First-principles data

When SnPt3S3Se5 (Pm) is calculated with r2SCAN+D3(BJ), the lattice parameter a is 6.365 Å, the unit cell dimension b is 3.681 Å, the lattice constant c is 11.09 Å, the D_calc is 7.636 g/cm^3, the average nearest-neighbor distance is 2.461 Å and the cell angle beta (conventional cell) is 90.07 degrees. We ran SevenNet-0+D3(BJ) (machine-learned potential) on ordered Mg₀.₅Cd₀.₅Te (Cm) (Cm site ordering, fraction of unlike pairs = 54%) and found that its formation energy per atom is -0.59 eV atom⁻¹. We ran r2SCAN on AlBN₂ (P3m1) and found that its mean atomic volume is 8.2 Å^3/atom. When ordered Hf₀.₅Ti₀.₅Zr₂Si₂ (P4/m) ((001) in-plane biaxial strain of -2%) is calculated with HSE06, the mean atomic volume is 17.6 Å^3/atom. When TaMo3S5Te3 (Pm) is calculated with r2SCAN+D3(BJ), the mean distance between the Mo site and its first-shell neighbors is 2.410 Å. We ran MN15 on YGaN₂ (P-3m1) and found that its calculated bandgap is 2.77 eV. When GdAgOSe (P4/nmm) ((001) in-plane biaxial strain of +1.5%) is calculated with PET-OMat-S+D3(BJ) (machine-learned potential), the mean atomic volume is 18.3 Å^3/atom. When Pb₃Sc₂O₆ (I4/mmm) is calculated with SG4, the harmonic average of the effective mass of holes over crystal directions is 0.845 m₀. We ran rev-vdW-DF2 on Au₂CuSn (Fm-3m) and found that its mean atomic volume is 18.4 Å^3/atom. When RaN₂ (C2/c) ((010) in-plane biaxial strain of -1.5%) is calculated with r2SCAN, the density of electronic states g(E) within roughly 0.2 eV on either side of the Fermi level is 0.578 states/eV per atom, the strain energy is 2.559 meV per atom and the average in-plane stress (tensile positive) is -1.186 GPa. When Zr3MoC4 (I4/mmm) is calculated with PBEsol, the formation energy per atom is -0.67 eV atom⁻¹. We ran MVS on C₁₂H₂₄MnN₆O₂S₄ (P2₁/c) (at 4 GPa) and found that its calculated bandgap is 2.71 eV.